DFT results

formula, symmetry, case, theory, remark, energy relative to the R-3m order with 40% unlike pairs [meV/atom]
GeBi2Te4, No. 166, "R-3m-ordered, unlike-pair fraction 20%", DFT-LDA, doubtful: it includes the strain energy of another functional's geometry, 18.83